First-principles data

Calculations on Ti4VGaTe2 in I4/mcm with r2SCAN yield a largest atomic moment of 1.36 μB, a magnetisation of 0.00 T and a size of the spin polarisation at Fermi level of 0.0 %. Calculations on orthorhombic CoK₂O₃ in Cmcm, no. 63 with r2SCAN+U+rVV10 yield a largest atomic moment of 2.84 μB, a magnetisation of 0.00 T and a lead of parallel spins over the best other order of -332 meV per magnetic atom. Calculations on tetragonal FeSi₂ with r2SCAN+rVV10 yield a largest atomic moment of 0.18 μB, a magnetisation of 0.05 T, a size of the spin polarisation at Fermi level of 73 % and a lead of parallel spins over the best other order of 0.1 meV per magnetic atom. Calculations on monoclinic MnS₄Sb₂ with r2SCAN+rVV10 yield a largest atomic moment of 4.31 μB, a magnetisation of 0.00 T and a lead of parallel spins over the best other order of -15 meV per magnetic atom.